single Cu-for-Ti substitution 0.8 Å under the mixed Si–Ti termination of TiSi(210), lattice parameters b < c < a by rev-vdW-DF2 → vertical position of Cu above the clean surface's outermost atoms -0.89 Å, shift of Cu from its lattice site 0.11 Å, closest copper–silicon contact distance 2.44 Å, Cu Bader charge -0.04 e, largest host-lattice atomic displacement u$_{max}$ 0.07 Å